Within r2SCAN+rVV10 shifted to the HSE06 gap, C<sub>15</sub>H<sub>9</sub>BrMnN<sub>3</sub>O<sub>3</sub> (space group P-1) is found to have an optical absorption edge at 1 μm⁻¹ (direct transitions only) of 3.06 eV, a computed offset of the absorption onset above the band gap of 0.09 eV, an optical absorption edge at 10 μm⁻¹ (direct transitions only) of 3.23 eV, an α<sub>direct</sub> at λ = 589 nm of 0.00 per μm and a η<sub>max</sub> of an ideal 0.5 μm thick solar cell (direct transitions only) of 3.8 %.

monoclinic Pb3(PO4)2 (space group C2/c) was studied in r2SCAN shifted to the HSE06 gap+SOC, where its optical absorption edge at 1 μm⁻¹ (direct transitions only) equals 4.56 eV, its computed offset of the absorption onset above the band gap equals 0.17 eV, its optical absorption edge at 10 μm⁻¹ (direct transitions only) equals 5.17 eV, its α<sub>direct</sub> at λ = 589 nm equals 0.00 per μm and its η<sub>max</sub> of an ideal 0.5 μm thick solar cell (direct transitions only) equals 0.0 %.

Within r2SCAN+rVV10 shifted to the HSE06 gap, Tl2SnCl5F (space group I4mm) is found to have an optical absorption edge at 1 μm⁻¹ (direct transitions only) of 4.68 eV, a computed offset of the absorption onset above the band gap of 0.97 eV, an optical absorption edge at 10 μm⁻¹ (direct transitions only) of 5.33 eV, an α<sub>direct</sub> at λ = 589 nm of 0.00 per μm and a η<sub>max</sub> of an ideal 0.5 μm thick solar cell (direct transitions only) of 0.0 %.

Within r2SCAN shifted to the HSE06 gap, TmNbO4 (space group C2/c) (remark: 4f levels left out) is found to have an optical absorption edge at 1 μm⁻¹ (direct transitions only) of 5.44 eV, a computed offset of the absorption onset above the band gap of 0.21 eV, an optical absorption edge at 10 μm⁻¹ (direct transitions only) of 5.67 eV, an α<sub>direct</sub> at λ = 589 nm of 0.00 per μm and a η<sub>max</sub> of an ideal 0.5 μm thick solar cell (direct transitions only) of 0.0 %.

Within r2SCAN+rVV10 shifted to the HSE06 gap, LiCeCl<sub>5</sub> (lithium cerium chloride) (space group C2/c) is found to have an optical absorption edge at 1 μm⁻¹ (direct transitions only) of 2.97 eV, a computed offset of the absorption onset above the band gap of 0.04 eV, an optical absorption edge at 10 μm⁻¹ (direct transitions only) of 3.15 eV, an α<sub>direct</sub> at λ = 589 nm of 0.00 per μm and a η<sub>max</sub> of an ideal 0.5 μm thick solar cell (direct transitions only) of 5.0 %.

Within r2SCAN shifted to the HSE06 gap+SOC, BiInTeO<sub>6</sub> (space group P-31c) is found to have an optical absorption edge at 1 μm⁻¹ (direct transitions only) of 3.32 eV, a computed offset of the absorption onset above the band gap of 0.34 eV, an optical absorption edge at 10 μm⁻¹ (direct transitions only) of 3.63 eV, an α<sub>direct</sub> at λ = 589 nm of 0.00 per μm and a η<sub>max</sub> of an ideal 0.5 μm thick solar cell (direct transitions only) of 1.9 %.

Within r2SCAN+rVV10 shifted to the HSE06 gap, LiTl<sub>2</sub>NbS<sub>4</sub> (lithium thallium niobium sulfide) (space group Fddd) is found to have an optical absorption edge at 1 μm⁻¹ (direct transitions only) of 3.09 eV, a computed offset of the absorption onset above the band gap of 0.26 eV, an optical absorption edge at 10 μm⁻¹ (direct transitions only) of 3.28 eV, an α<sub>direct</sub> at λ = 589 nm of 0.00 per μm and a η<sub>max</sub> of an ideal 0.5 μm thick solar cell (direct transitions only) of 3.4 %.

Within r2SCAN shifted to the HSE06 gap, Ba<sub>3</sub>PbHf<sub>2</sub>O<sub>9</sub> (barium lead hafnium oxide) (space group P-3m1) is found to have an optical absorption edge at 1 μm⁻¹ (direct transitions only) of 4.75 eV, a computed offset of the absorption onset above the band gap of 0.27 eV, an optical absorption edge at 10 μm⁻¹ (direct transitions only) of 4.87 eV, an α<sub>direct</sub> at λ = 589 nm of 0.00 per μm and a η<sub>max</sub> of an ideal 0.5 μm thick solar cell (direct transitions only) of 0.0 %.